SevenNet-l3i5 (machine-learned potential) gives Sr6SiGeO2 in Imm2 a formation enthalpy of -1.37 eV atom⁻¹.
r2SCAN+rVV10 predicts that CuSbSe2 in P21/m (remark: doubtful: it includes the strain energy of another functional's geometry) has a formation enthalpy of -0.18 eV atom⁻¹. In experiments on CuSbSe2 (Pnma), the formation enthalpy is -98.5 kJ/mol (298 K, EMF).
AM05 gives Mo₂Si₈TaW in No. 119 a formation enthalpy of -0.59 eV atom⁻¹.
MACE-MPA-0 (machine-learned potential) gives CdO₃Pb in No. 221 a formation enthalpy of -0.60 eV atom⁻¹.
rSCAN predicts that GePdTa in No. 129 (remark: doubtful: it includes the strain energy of another functional's geometry) has a formation enthalpy of -0.20 eV atom⁻¹.
PET-OMat-S (machine-learned potential) predicts that Cd₃S₅SeZn₃ in No. 8 has a formation enthalpy of -0.70 eV atom⁻¹.
PBEsol gives Zr4SiC in Imma a formation enthalpy of -0.43 eV atom⁻¹.
LDA gives C₂TiZr in No. 166 a formation enthalpy of -0.88 eV atom⁻¹.
LAK predicts that hexagonal yttrium monoaluminate (remark: doubtful: it includes the strain energy of another functional's geometry) has a formation enthalpy of -3.57 eV atom⁻¹. When YAlO3 (perovskite, Pnma) is measured, the formation enthalpy is -1813.4 kJ/mol (298 K).
r2SCAN+SOC gives AlBi₂Ga in No. 156 a formation enthalpy of 0.04 eV atom⁻¹.
LDA predicts that BaO₆PbZr₂ in No. 25 (remark: doubtful: it includes the strain energy of another functional's geometry) has a formation enthalpy of -3.35 eV atom⁻¹.
r2SCAN gives S₃SeSnW in No. 46 a formation enthalpy of -0.46 eV atom⁻¹.